DFT results

r2SCAN+rVV10 gives Cu2O(111), bare before modification, with each of 7.3 O per nm² replaced by 2 Cl (in-plane supercell area: 1.24 nm2) (remark: a rebuilt layer, which a real surface needn't reach; from a provisional projection) an ICOHP_avg before modification (unbroken backbonds to Cu neighbors, lifted surface Cu coordinated to 3 added Cl) of -1.05 eV and a ⟨ICOHP⟩ of intact backbonds to Cu after modification (lifted surface Cu bound to 3 added Cl) of -0.39 eV.